Calculated properties

r2SCAN+rVV10 gives a free-standing (101) slab of monoclinic (P21/c) ZrO<sub>2</sub> with 3 cation layers (clean surface) (remark: not checked against measurements; it may have no barrier to the lower form; only metastable) a surface stress σ<sub>s</sub> parallel to the 5.23 Å side of the cell (+ tensile, − compressive) of -0.69 N/m, a surface stress ⊥ 5.23 Å cell edge (+ tensile, − compressive) of 2.01 N/m and a shear surface stress abs(f<sub>12</sub>) (axis 1 along the 5.23 Å lattice vector) of 0.53 N/m.